Relaxed structures from a DFT study of interstitial Li near the interface of amorphous Al2O3 on amorphous InGa3Zn2O8

They can include metastable forms and reference structures, such as a clean host or a free molecule. Learned potentials proposed many of the starting structures, and made any amorphous part.

A periodic cell (Al52Ga30In10LiO158Zn20, charge +1), relaxed in HSE06:
271
Lattice="11 0 0 0 11 0 0 0 25.3497" pbc="T T T"
O 7.871 9.353 0.172
Ga 8.251 3.73 0.336
O 0.243 9.853 0.263
In 2.521 3.89 0.483
Zn 7.548 0.271 0.734
Zn 3.565 0.64 0.665
O 5.614 7.222 0.697
Ga 5.536 5.291 0.928
Ga 9.562 9.027 0.932
Ga 3.435 7.37 0.969
O 3.682 5.49 1.104
O 5.882 3.154 1.203
O 9.004 5.381 1.189
O 1.5 7.704 1.151
In 0.107 6.137 1.446
O 2.99 2.261 1.683
O 8.954 2.736 1.711
Zn 10.905 2.772 1.745
O 3.267 10.047 1.694
O 0.346 0.877 1.796
Zn 1.396 9.766 1.894
O 8.962 10.481 2.148
O 6.279 0.31 2.201
O 9.866 7.742 2.322
O 0.838 4.343 2.356
Ga 6.051 2.053 2.63
O 5.986 5.509 2.767
Zn 8.288 6.343 2.784
O 3.926 7.789 2.753
O 7.259 7.96 3.104
Ga 10.241 0.311 3.204
Ga 5.613 7.28 3.348
Zn 8.696 3.587 3.386
Ga 3.831 9.799 3.418
Ga 2.849 1.968 3.474
In 7.274 9.965 3.497
O 0.356 9.778 3.614
O 0.91 6.638 3.753
O 4.661 2.509 3.859
Zn 4.803 4.551 3.915
O 7.252 2.384 3.997
Ga 10.694 8.028 3.97
O 2.853 0.281 4.088
Ga 1.303 4.724 4.107
O 9.996 1.819 4.309
O 8.686 5.196 4.333
Zn 2.768 7.085 4.268
O 5.397 9.68 4.361
O 1.797 2.888 4.619
O 3.109 5.184 4.642
O 8.672 10.63 4.93
O 2.93 8.851 5.006
Zn 1.602 10.295 5.128
O 5.133 7.174 5.159
Ga 8.304 1.46 5.26
Ga 5.518 2.412 5.561
O 5.912 4.229 5.619
O 10.04 7.962 5.643
O 0.539 4.66 5.826
Zn 10.68 2.888 5.931
Ga 4.585 8.802 5.965
O 6.644 1.076 6.125
In 7.797 4.959 6.247
Zn 4.798 5.82 6.427
O 8.743 2.812 6.528
In 2.45 3.803 6.556
Zn 10.758 6.292 6.628
O 4.078 2.413 6.735
In 9.135 9.537 6.723
O 0.571 10.262 6.7
O 4.535 10.396 6.97
O 7.114 9.139 7.226
Ga 6.298 10.763 7.423
O 0.961 2.445 7.476
O 9.206 5.66 7.492
O 1.353 7.037 7.459
O 3.618 5.057 7.739
O 6.312 5.98 7.656
Zn 1.475 0.558 7.803
O 4.221 8.015 7.786
Ga 0.867 8.718 7.789
O 8.882 0.227 8.115
Ga 4.454 1.903 8.451
In 8.053 2.189 8.524
O 10.127 8.78 8.463
O 6.135 1.154 8.702
Zn 2.881 6.668 8.709
Ga 3.861 9.76 8.657
In 6.186 7.8 8.772
O 3.164 0.712 8.875
O 2.036 9.518 8.907
Ga 5.473 4.81 8.969
O 7.143 3.974 9.078
Ga 0.388 2.732 9.251
Zn 8.799 5.109 9.277
O 9.667 3.203 9.559
O 5.509 9.707 9.579
O 0.275 0.864 9.723
O 4.499 3.285 9.651
Ga 9.602 10.954 9.831
O 1.615 3.962 9.853
Ga 9.502 7.901 9.935
O 4.875 6.282 9.966
O 7.785 7.3 9.973
Zn 1.96 0.051 10.377
O 10.072 6.232 10.391
Zn 6.3 0.244 10.573
O 8.224 1.026 10.584
O 2.123 6.912 10.636
Ga 3.095 3.356 10.829
O 9.792 9.474 10.992
In 0.744 5.407 11.211
O 3.023 9.791 11.328
O 2.455 1.759 11.502
In 9.168 2.62 11.7
Zn 7.839 6.323 11.755
Ga 4.442 6.37 11.766
Ga 2.21 8.287 11.896
O 3.575 4.669 12.043
O 5.338 1.031 12.069
O -0.001 3.562 12.076
O 8.19 4.464 12.144
O 6.077 6.931 12.413
Zn 3.703 0.152 12.531
O 10.308 1.085 12.823
Ga 1.086 1.563 12.787
Ga 9.864 9.113 12.854
O 3.499 7.469 12.983
O 8.507 7.856 12.975
O 0.643 8.347 12.99
O 0.682 5.671 13.306
Ga 6.202 1.877 13.414
O 1.992 0.077 13.49
Ga 6.747 8.26 13.541
O 8.044 2.125 13.623
O 6.001 3.682 13.701
Al 0.167 4.087 13.845
Al 7.837 4.104 13.837
Zn 4.123 4.153 13.781
O 6.572 10.05 13.787
O 1.386 2.812 14.039
Al 0.735 7.092 14.281
O 9.72 10.048 14.434
Ga 9.465 0.968 14.578
O 9.548 4.051 14.591
O 7.516 5.621 14.802
Al 3.762 7.518 14.818
O 4.218 5.726 15.027
O 5.535 1.38 15.123
O 5.788 7.631 15.095
O 3.413 9.325 15.084
Al 2.055 10.505 15.123
O 2.117 6.84 15.289
O 10.362 7.321 15.328
Al 6.5 10.864 15.316
O 3.324 3.461 15.523
Al 5.894 5.809 15.623
Al 8.802 6.527 15.709
Al 1.524 2.544 15.811
O 8.088 0.41 15.905
O 10.58 1.939 15.891
O 0.847 4.326 15.86
Al 2.553 5.159 15.868
Al 9.986 9.033 15.937
O 2.344 0.983 16.037
O 0.728 9.691 16.006
O 8.3 8.241 16.081
Al 4.837 2.73 16.163
Al 9.887 3.615 16.368
O 5.869 4.153 16.487
O 5.784 9.828 16.525
Al 6.63 8.231 16.722
Al 4.117 9.379 16.724
O 9.074 5.237 16.931
O 8.185 2.928 16.951
O 4.111 7.671 17.019
O 6.747 6.394 17.175
Al 7.395 4.473 17.347
Al 8.053 1.266 17.454
O 2.638 5.324 17.619
O 2.985 10.239 17.639
O 4.402 1.995 17.665
Al 1.234 9.676 17.724
O 1.643 2.609 17.755
Al 2.784 1.072 17.895
O 10.267 9.177 18.049
Al 2.932 7.002 18.137
O 10.439 3.538 18.192
O 1.487 8.012 18.197
O 6.623 0.68 18.317
Al 1.27 4.364 18.371
O 1 0.252 18.544
O 9.458 0.872 18.451
Al 0.025 1.845 18.479
O 6.912 8.56 18.451
O 0.235 5.8 18.635
Al 9.562 5.127 18.92
Al 7.337 6.868 18.919
Al 10.835 7.523 18.881
O 7.622 4.829 19.075
O 9.089 6.932 19.053
Al 5.232 1.618 19.211
Al 6.455 10.108 19.314
Al 9.55 10.307 19.301
O 3.489 0.997 19.663
O 4.816 9.4 19.66
O 3.533 6.813 19.771
O 6.066 2.965 20.15
O 1.922 4.247 20.115
O 6.064 6.473 20.103
O 0.553 1.928 20.197
O 8.037 10.133 20.163
Al 1.091 0.203 20.426
Al 6.29 4.742 20.535
O 5.804 0.52 20.623
O 0.247 7.682 20.609
Al 4.985 7.859 20.623
O 2.213 9.801 20.595
O 9.887 4.817 20.661
O 10.534 10.395 20.724
Al 3.885 10.546 20.661
Al 2.991 5.509 20.814
Al 1.27 3.052 21.284
O 4.429 4.649 21.425
Al 0.022 6.067 21.39
Al 6.648 1.878 21.501
Al 1.809 8.22 21.505
O 6.317 8.619 21.617
Al 7.638 9.657 21.812
O 1.772 6.261 21.858
O 3.651 8.175 21.88
O 8.358 2.349 22.036
O 7.359 4.863 22.027
O 1.091 0.458 22.233
Al 9.108 4.144 22.158
O 2.683 2.546 22.32
O 0.125 3.685 22.451
Al 10.721 10.261 22.534
O 3.979 10.992 22.477
O 9.145 9.209 22.626
Al 4.181 3.436 22.684
O 9.914 6.201 22.747
O 7.148 0.132 22.84
O 5.682 2.498 22.862
Al 2.537 0.878 23.043
O 0.84 8.85 23.019
Al 6.709 5.75 23.417
O 5.167 6.445 23.434
Al 9.362 7.686 23.414
Al 8.492 1.28 23.46
Al 4.292 7.918 23.47
Al 5.427 10.822 23.517
O 10.02 0.467 23.864
O 7.753 7.091 24.038
O 9.257 4.034 24.093
O 5.446 9.163 24.128
Al 0.033 3.878 24.162
O 4.087 3.488 24.457
O 2.94 8.01 24.601
O 2.115 0.555 24.687
Al 5.72 2.591 24.776
Li 9.227 5.882 24.78
Al 1.093 8.366 24.767
O 5.162 0.865 24.907
O 7.609 1.909 24.875
O 6.687 4.619 24.857
O 10.277 7.673 24.956
Al 6.651 8.188 25.007
O 0.932 5.09 25.056
Al 0.407 0.699 25.245
O 0.448 2.519 25.16

A periodic cell (Al52Ga30In10LiO158Zn20, charge +1), relaxed in HSE06:
271
Lattice="11 0 0 0 11 0 0 0 25.3497" pbc="T T T"
Ga 8.388 3.705 0.222
O 7.9 9.417 0.157
O 0.238 9.899 0.246
Li 7.895 6.289 0.302
In 2.565 3.94 0.421
Zn 7.581 0.323 0.739
Zn 3.577 0.689 0.663
O 6.217 7.092 0.853
Ga 9.577 9.082 0.933
Ga 5.59 5.256 0.976
O 3.744 5.56 1.039
Ga 3.206 7.351 1.048
O 5.825 3.192 1.17
O 1.393 7.719 1.194
O 8.986 5.326 1.285
In 10.971 6.143 1.28
O 9.044 2.708 1.62
O 2.977 2.327 1.668
Zn 0.002 2.834 1.683
O 3.252 10.102 1.698
O 0.355 0.92 1.752
Zn 1.376 10.007 1.892
O 8.959 10.521 2.15
O 6.285 0.361 2.189
O 0.8 4.451 2.343
O 9.839 7.768 2.332
Ga 6.043 2.108 2.618
O 3.98 7.821 2.675
O 5.962 5.465 2.835
Zn 8.368 6.413 2.982
Ga 10.221 0.39 3.183
Zn 8.748 3.61 3.281
Ga 5.647 7.264 3.281
O 7.297 7.976 3.343
Ga 3.824 9.869 3.414
Ga 2.828 2.041 3.463
In 7.266 10.012 3.508
O 0.338 9.862 3.602
O 0.975 6.726 3.843
O 4.653 2.528 3.864
O 7.282 2.451 3.931
Ga 10.747 8.089 3.944
Zn 4.776 4.565 3.983
O 2.816 0.349 4.059
Ga 1.268 4.814 4.097
O 9.991 1.885 4.281
Zn 2.844 7.125 4.305
O 8.74 5.147 4.371
O 5.382 9.773 4.365
O 1.757 2.952 4.59
O 3.09 5.198 4.676
O 8.661 10.702 4.927
O 2.933 8.931 4.962
O 5.032 7.211 5.094
Zn 1.589 10.355 5.12
Ga 8.286 1.531 5.225
Ga 5.456 2.431 5.586
O 10.049 8.022 5.614
O 5.896 4.232 5.668
O 0.525 4.709 5.83
Zn 10.679 2.934 5.904
Ga 4.584 8.861 5.938
O 6.626 1.125 6.095
In 7.799 4.938 6.266
Zn 4.802 5.895 6.428
O 8.74 2.838 6.524
In 2.428 3.867 6.546
Zn 10.742 6.348 6.6
O 4.017 2.428 6.745
In 9.122 9.571 6.695
O 0.589 10.304 6.709
O 4.522 10.443 6.968
O 7.096 9.175 7.201
Ga 6.293 10.805 7.39
O 0.945 2.489 7.468
O 9.196 5.715 7.485
O 1.336 7.074 7.472
O 6.312 6.029 7.641
O 3.634 5.093 7.74
O 4.223 8.048 7.749
Zn 1.48 0.615 7.794
Ga 0.862 8.76 7.795
O 8.863 0.249 8.093
Ga 4.433 1.924 8.459
In 8.038 2.203 8.509
O 10.113 8.841 8.466
Ga 3.855 9.783 8.646
O 6.118 1.17 8.689
Zn 2.88 6.711 8.702
In 6.184 7.831 8.766
O 3.147 0.732 8.891
Ga 5.443 4.84 8.936
O 2.043 9.516 8.932
O 7.121 3.999 9.024
Ga 0.368 2.755 9.248
Zn 8.788 5.128 9.257
O 9.64 3.217 9.542
O 5.487 9.713 9.587
O 0.265 0.882 9.71
O 4.493 3.305 9.656
O 1.617 3.973 9.841
Ga 9.602 10.944 9.796
Ga 9.496 7.919 9.923
O 4.866 6.31 9.955
O 7.78 7.319 9.969
Zn 1.941 0.062 10.385
O 10.067 6.249 10.376
Zn 6.287 0.244 10.567
O 8.215 1.012 10.566
O 2.126 6.935 10.635
Ga 3.089 3.366 10.835
O 9.8 9.483 10.991
In 0.752 5.434 11.172
O 2.997 9.816 11.36
O 2.448 1.78 11.538
In 9.138 2.592 11.679
Zn 7.848 6.322 11.75
Ga 4.448 6.376 11.76
Ga 2.214 8.295 11.912
O 10.981 3.55 11.987
O 3.569 4.681 12.044
O 5.333 1.03 12.07
O 8.215 4.461 12.155
O 6.085 6.92 12.411
Zn 3.696 0.162 12.555
O 10.313 1.111 12.841
Ga 1.095 1.576 12.834
Ga 9.867 9.103 12.849
O 3.507 7.469 12.984
O 8.508 7.853 12.964
O 0.643 8.331 13
O 0.633 5.653 13.285
Ga 6.199 1.871 13.417
O 1.986 0.097 13.53
Ga 6.751 8.251 13.543
O 8.043 2.12 13.623
O 6.006 3.678 13.687
Al 0.068 4.064 13.701
Al 7.834 4.095 13.842
Zn 4.134 4.158 13.779
O 6.577 10.043 13.787
O 1.304 2.876 14.084
Al 0.722 7.061 14.28
O 9.734 10.034 14.431
Ga 9.465 0.954 14.589
O 9.56 4.042 14.608
O 7.521 5.61 14.807
Al 3.76 7.503 14.824
O 4.233 5.717 15.033
O 5.536 1.369 15.122
O 5.797 7.623 15.096
O 3.392 9.309 15.084
Al 2.034 10.488 15.155
O 2.114 6.791 15.268
O 10.355 7.29 15.331
Al 6.503 10.854 15.318
O 3.325 3.442 15.509
Al 5.903 5.801 15.634
Al 8.797 6.503 15.742
O 8.095 0.385 15.91
O 10.569 1.915 15.896
Al 1.484 2.527 15.854
Al 2.587 5.138 15.896
Al 9.985 9.004 15.933
O 2.325 0.972 16.05
O 0.712 9.664 16.041
O 0.892 4.292 16.134
O 8.305 8.228 16.091
Al 4.83 2.711 16.169
Al 9.888 3.582 16.401
O 5.866 4.137 16.489
O 5.777 9.82 16.521
Al 6.629 8.227 16.73
Al 4.11 9.374 16.716
O 9.057 5.196 16.944
O 8.172 2.889 16.954
O 4.115 7.667 17.009
O 6.752 6.389 17.18
Al 7.39 4.432 17.361
Al 8.069 1.23 17.47
O 2.719 5.329 17.636
O 2.965 10.207 17.642
O 4.395 1.957 17.663
O 1.636 2.539 17.813
Al 1.208 9.628 17.77
Al 2.771 1.034 17.915
O 10.28 9.12 18.109
O 10.398 3.471 18.224
Al 1.263 4.357 18.227
Al 2.965 7.001 18.16
O 1.496 7.969 18.243
O 6.633 0.647 18.326
O 9.457 0.823 18.488
O 6.932 8.558 18.455
O 0.989 0.205 18.598
Al 0.025 1.814 18.557
O 0.213 5.746 18.594
Al 7.346 6.858 18.923
Al 9.563 5.07 18.954
Al 10.846 7.448 18.952
O 7.59 4.798 19.086
O 9.087 6.876 19.094
Al 5.226 1.579 19.206
Al 6.478 10.097 19.348
Al 9.551 10.251 19.337
O 3.501 0.942 19.669
O 4.85 9.374 19.697
O 3.571 6.834 19.791
O 1.973 4.265 20.04
O 6.022 2.954 20.132
O 6.076 6.481 20.114
O 8.045 10.067 20.217
O 0.573 1.89 20.271
Al 1.085 0.146 20.473
Al 6.249 4.734 20.507
O 5.83 0.503 20.625
O 2.21 9.739 20.611
O 9.871 4.697 20.679
O 0.278 7.5 20.676
Al 5.004 7.852 20.671
Al 3.873 10.491 20.674
Al 3.027 5.505 20.791
O 10.533 10.33 20.764
Al 1.412 3.056 21.215
O 4.465 4.66 21.429
Al 6.645 1.873 21.463
Al 0.15 5.813 21.503
Al 1.816 8.137 21.532
O 6.318 8.581 21.721
O 1.893 6.247 21.915
O 3.675 8.171 21.924
Al 7.684 9.583 21.878
O 8.321 2.353 21.975
O 7.272 4.891 22.032
Al 8.967 4.225 22.149
O 2.78 2.456 22.249
O 1.105 0.38 22.278
O 0.523 3.984 22.391
O 4.007 10.936 22.48
Al 10.716 10.183 22.567
Al 4.216 3.408 22.654
O 9.189 9.086 22.68
O 9.898 6.033 22.753
O 7.187 0.081 22.879
O 5.71 2.477 22.852
Al 2.57 0.829 23.033
O 0.859 8.798 23.043
Al 8.503 1.33 23.43
Al 6.661 5.791 23.422
Al 9.397 7.513 23.462
Al 4.249 7.927 23.532
Al 5.456 10.799 23.518
O 5.121 6.456 23.635
O 10.018 0.489 23.846
O 9.344 3.784 23.942
O 7.722 7.138 23.985
Al 0.109 3.968 24.063
O 5.392 9.165 24.225
O 4.128 3.507 24.42
O 2.138 0.567 24.688
O 2.91 8.038 24.678
Al 5.732 2.564 24.758
Al 1.069 8.399 24.797
O 5.161 0.862 24.894
O 7.589 1.931 24.856
O 6.832 4.684 24.873
O 0.987 5.144 25.029
O 10.284 7.678 24.997
Al 6.682 8.261 24.992
O 0.535 2.587 25.08
Al 0.412 0.76 25.17

A periodic cell (Al52Ga30In10LiO158Zn20, net moment 1 μB), relaxed in HSE06:
271
Lattice="11 0 0 0 11 0 0 0 25.3497" pbc="T T T"
O 7.879 9.358 0.156
O 0.253 9.851 0.247
Ga 8.254 3.736 0.324
In 2.516 3.89 0.484
Zn 7.577 0.285 0.737
Zn 3.572 0.64 0.666
O 5.605 7.213 0.658
Ga 5.535 5.284 0.923
Ga 9.567 9.029 0.925
Ga 3.438 7.369 0.963
O 3.681 5.489 1.093
O 1.504 7.702 1.142
O 5.873 3.16 1.191
O 9.005 5.383 1.166
In 0.113 6.134 1.454
O 2.995 2.258 1.676
O 8.958 2.733 1.689
Zn 10.908 2.763 1.743
O 3.274 10.038 1.678
O 0.352 0.868 1.789
Zn 1.398 9.774 1.89
O 8.973 10.488 2.125
O 6.282 0.315 2.182
O 0.856 4.333 2.339
O 9.868 7.745 2.313
Ga 6.054 2.058 2.62
O 3.937 7.787 2.743
O 5.992 5.513 2.753
Zn 8.288 6.347 2.763
O 7.256 7.972 3.058
Ga 10.242 0.307 3.21
Ga 5.622 7.28 3.347
Zn 8.725 3.58 3.38
Ga 3.838 9.797 3.406
Ga 2.853 1.967 3.47
In 7.279 9.973 3.487
O 0.363 9.774 3.61
O 0.911 6.633 3.726
O 4.664 2.507 3.851
Zn 4.809 4.55 3.907
O 7.262 2.393 3.974
Ga 10.697 8.024 3.967
O 2.856 0.275 4.071
Ga 1.312 4.718 4.098
O 10.003 1.844 4.284
O 8.7 5.208 4.305
Zn 2.768 7.085 4.25
O 5.403 9.681 4.351
O 1.804 2.889 4.614
O 3.115 5.191 4.627
O 8.701 10.642 4.899
O 2.942 8.844 4.996
Zn 1.613 10.287 5.126
Ga 8.311 1.471 5.243
O 5.161 7.176 5.155
Ga 5.515 2.415 5.559
O 5.917 4.23 5.604
O 10.062 7.965 5.648
O 0.548 4.674 5.816
Zn 10.682 2.9 5.927
Ga 4.597 8.802 5.957
O 6.648 1.071 6.096
In 7.816 4.97 6.22
Zn 4.823 5.814 6.418
O 8.737 2.832 6.509
In 2.454 3.812 6.561
Zn 10.775 6.296 6.637
O 4.075 2.405 6.733
In 9.149 9.547 6.714
O 0.611 10.261 6.72
O 4.545 10.396 6.97
O 7.126 9.137 7.221
Ga 6.315 10.768 7.402
O 0.955 2.464 7.475
O 9.214 5.67 7.488
O 1.35 7.036 7.512
O 3.647 5.056 7.739
O 6.336 5.971 7.65
Zn 1.494 0.595 7.78
O 4.241 8.013 7.767
Ga 0.881 8.729 7.823
O 8.878 0.242 8.093
Ga 4.454 1.894 8.45
In 8.048 2.203 8.504
O 10.134 8.831 8.495
O 6.136 1.143 8.694
Zn 2.924 6.681 8.696
Ga 3.876 9.753 8.655
In 6.206 7.794 8.764
O 3.159 0.703 8.88
Ga 5.48 4.804 8.963
O 2.068 9.468 8.966
O 7.146 3.976 9.132
Ga 0.383 2.737 9.256
Zn 8.803 5.123 9.271
O 9.658 3.205 9.55
O 5.506 9.684 9.602
O 0.274 0.865 9.729
O 4.506 3.273 9.657
O 1.633 3.964 9.842
Ga 9.605 10.934 9.803
O 4.883 6.284 9.95
Ga 9.515 7.902 9.946
O 7.805 7.269 9.975
Zn 1.947 0.039 10.373
O 10.129 6.243 10.363
Zn 6.303 0.232 10.569
O 8.222 1.001 10.582
O 2.236 6.913 10.699
Ga 3.104 3.352 10.828
O 9.786 9.47 11.014
In 0.798 5.43 11.177
O 3.01 9.825 11.382
O 2.455 1.775 11.54
In 9.133 2.606 11.665
Ga 4.37 6.403 11.731
Zn 7.786 6.314 11.754
Ga 2.213 8.32 11.944
O 10.989 3.552 11.994
O 3.551 4.678 12.045
O 5.341 1.047 12.067
O 8.217 4.474 12.171
O 6.029 6.943 12.396
Zn 3.691 0.203 12.542
Ga 1.085 1.594 12.819
O 10.303 1.133 12.859
Ga 9.841 9.097 12.864
O 3.486 7.482 13.028
O 8.479 7.843 12.988
O 0.633 8.341 13.012
O 0.648 5.661 13.297
Ga 6.194 1.89 13.414
O 1.981 0.118 13.526
Ga 6.714 8.259 13.528
O 8.035 2.141 13.639
O 5.997 3.695 13.705
Al 0.069 4.076 13.7
Zn 4.125 4.184 13.777
O 6.56 10.051 13.788
Al 7.834 4.099 13.85
O 1.3 2.882 14.087
Al 0.726 7.073 14.288
O 9.715 10.046 14.439
Ga 9.461 0.972 14.592
O 9.563 4.062 14.611
O 7.514 5.616 14.813
Al 3.751 7.518 14.848
O 5.527 1.383 15.123
O 4.218 5.728 15.052
O 5.787 7.63 15.101
O 3.394 9.329 15.101
Al 2.043 10.515 15.144
O 2.103 6.81 15.302
O 10.356 7.314 15.335
Al 6.493 10.868 15.313
O 3.315 3.459 15.515
Al 5.894 5.808 15.631
Al 8.795 6.527 15.721
O 8.082 0.409 15.907
O 10.57 1.935 15.92
Al 1.486 2.548 15.851
Al 2.574 5.148 15.906
Al 9.982 9.029 15.941
O 2.331 0.995 16.05
O 0.717 9.695 16.021
O 0.877 4.312 16.125
O 8.299 8.24 16.094
Al 4.825 2.729 16.164
Al 9.898 3.616 16.394
O 5.862 4.15 16.493
O 5.779 9.832 16.523
Al 6.625 8.234 16.723
Al 4.112 9.394 16.731
O 8.176 2.922 16.948
O 9.062 5.23 16.938
O 4.106 7.684 17.016
O 6.741 6.396 17.179
Al 7.389 4.463 17.352
Al 8.05 1.262 17.459
O 2.973 10.245 17.646
O 4.396 1.993 17.668
O 2.701 5.334 17.651
Al 1.224 9.671 17.739
O 1.634 2.569 17.804
Al 2.776 1.072 17.913
O 10.262 9.164 18.057
O 10.402 3.517 18.226
Al 2.942 7.014 18.151
O 1.489 8.009 18.203
O 6.617 0.673 18.316
Al 1.241 4.375 18.253
O 9.448 0.862 18.461
Al 0.015 1.84 18.514
O 6.905 8.561 18.452
O 0.98 0.233 18.57
O 0.214 5.802 18.589
Al 9.556 5.123 18.925
Al 7.331 6.867 18.922
Al 10.83 7.511 18.883
O 7.611 4.826 19.077
O 9.079 6.929 19.063
Al 5.231 1.61 19.211
Al 6.451 10.105 19.324
Al 9.552 10.298 19.307
O 3.492 0.987 19.67
O 4.81 9.396 19.656
O 3.53 6.834 19.787
O 6.069 2.957 20.142
O 1.889 4.263 20.075
O 6.056 6.471 20.102
O 0.535 1.91 20.23
O 8.037 10.128 20.163
Al 1.08 0.188 20.444
Al 6.278 4.737 20.531
O 5.81 0.513 20.62
O 0.256 7.651 20.608
Al 4.981 7.857 20.631
O 2.205 9.789 20.59
O 9.882 4.82 20.661
O 10.527 10.376 20.736
Al 3.874 10.531 20.665
Al 2.979 5.495 20.783
Al 1.272 3.073 21.256
O 4.42 4.633 21.392
Al 0.038 6.04 21.407
Al 6.649 1.874 21.496
Al 1.813 8.206 21.506
O 6.32 8.623 21.606
Al 7.639 9.659 21.813
O 1.79 6.25 21.864
O 3.654 8.201 21.885
O 8.359 2.349 22.027
O 7.353 4.862 22.018
O 1.095 0.43 22.247
Al 9.098 4.148 22.153
O 2.679 2.545 22.297
O 0.147 3.719 22.438
Al 10.719 10.248 22.545
O 3.979 10.996 22.471
O 9.141 9.206 22.629
Al 4.174 3.437 22.669
O 9.914 6.197 22.75
O 7.147 0.135 22.833
O 5.679 2.503 22.849
Al 2.538 0.884 23.04
O 0.834 8.829 23.014
Al 6.705 5.751 23.41
O 5.16 6.436 23.384
Al 9.36 7.683 23.413
Al 8.492 1.284 23.456
Al 4.295 7.913 23.469
Al 5.426 10.823 23.513
O 10.016 0.465 23.86
O 7.749 7.091 24.029
O 9.26 4.024 24.074
O 5.452 9.162 24.117
Al 0.038 3.878 24.152
O 4.078 3.491 24.44
O 2.942 8.005 24.593
O 2.122 0.564 24.685
Al 5.716 2.597 24.765
O 6.683 4.616 24.84
Li 9.256 5.875 24.764
Al 1.095 8.357 24.765
O 5.156 0.872 24.892
O 7.604 1.914 24.863
O 0.927 5.094 25.048
O 10.276 7.673 24.951
Al 6.659 8.195 25.004
O 0.446 2.517 25.148
Al 0.414 0.698 25.243
